Computed values

Compound; Case; Theory; Remark; Result
amorphous In-Ga-O with In:Ga = 3:1; "In atom (bonded to 6 O; 3.65 Å from the defect) at an O vacancy holding one H (charge -1; as H on metal; the missing O was bonded to 3 In and 1 Ga; nearest metals Ga at 1.6 Å, In at 2.3 Å, In at 2.6 Å, In at 3.0 Å and In at 3.6 Å)"; r2SCAN; "such values missed their lab check, which had only other elements; a learned potential made the glass; it may ionize in a larger cell; metals trap two of the electrons, and in HSE06 such forms are almost never as stable as charge +1"; "quadrupole coupling C_Q of ¹¹⁵In 79 MHz; field-gradient asymmetry η 0.83"
amorphous InGaZnO4; "O atom (bonded to 1 In, 1 Ga and 1 Zn; 1.66 Å from the defect) at interstitial H (charge +1; as a hydroxyl; nearest metals In at 2.4 Å, In at 2.7 Å, Zn at 2.8 Å, Ga at 2.8 Å and In at 2.9 Å)"; HSE06 on r2SCAN geometries; "such values missed their lab check; a learned potential made the glass"; quadrupole coupling C_Q of ¹⁷O -3.22 MHz
(001)Si/SiO2 structure (model no. 4); mean line of the regular Si atoms inside the Si in a stack; HSE06 ΔSCF; one small model of the interface; core-level Si 2p binding energy (from the valence band maximum of Si, calibrated to one measured line) 99.18 eV
intermediate in the aqueous cleavage of the Si-N bond of Si(OH)3-NH2 (a cluster model of silicon nitride) by HF with HCl; "3 further explicit waters, etchant at 1 mol/L, its parts already together, associative path; at this point: adduct"; ωB97M-V/SMD//B3LYP-D4; -; "Si-N Wiberg bond order (bond to the leaving group) 0.44; intrinsic atomic orbital charge on the central Si 1.92 e; intrinsic atomic orbital charge on the leaving N -0.77 e; Si-F Wiberg bond order (new bond) 0.52"